compound & space group & case & functional & remark & ¹³C isotropic hyperfine parameter a_iso [MHz] & axial component b of the carbon-13 hyperfine tensor (A∥ = a + 2b) [MHz] \\
\hline
4H-SiC & P63mc & O on C's site next to a vacancy of C, 4H polytype, charge +1, spin 1/2, on the hexagonal site of C and the quasi-cubic site of C, about Cs symmetry, nucleus: C with 4 Si at 1.86 to 1.90 Å, 1.89 Å from the atom with the most spin, mean of 2 alike & r2SCAN on HSE06 geometries & in a test radical the isotropic part was over 25% off the all-electron value & 7.94 & 1.93 \\